Simulation summary

We ran PBE+D3(BJ) on ordered ReS0.75Se0.5Te0.75 (Cm, monoclinic) and found that its mean Re–neighbor distance (6 nearest neighbors) is 2.566 angstrom.